{"compound": "K2SiO2(OH)2·5H2O", "space_group": "P21", "method": "r²SCAN+rVV10", "minimum H–O interatomic distance [angstrom]": 0.97, "minimum Si–O interatomic distance [angstrom]": 1.61, "minimum K–O interatomic distance [angstrom]": 2.63}
{"compound": "C7H15B10CoS2", "space_group": "P-1", "method": "r²SCAN+rVV10", "minimum C–H interatomic distance [angstrom]": 1.08, "minimum B–H interatomic distance [angstrom]": 1.18, "shortest C–C distance [angstrom]": 1.43, "minimum C–S interatomic distance [angstrom]": 1.78, "minimum Co–C interatomic distance [angstrom]": 2.02, "minimum Co–S interatomic distance [angstrom]": 2.16}
{"compound": "Li4P2O8·4H2O", "space_group": "P21/c", "method": "DFT-r2SCAN", "minimum H–O interatomic distance [angstrom]": 0.97, "shortest O–O distance [angstrom]": 1.48, "minimum P–O interatomic distance [angstrom]": 1.51, "minimum Li–O interatomic distance [angstrom]": 1.90}
{"compound": "CaSO4", "space_group": "I41/amd", "method": "DFT-r2SCAN", "minimum S–O interatomic distance [angstrom]": 1.48, "minimum Ca–O interatomic distance [angstrom]": 2.40}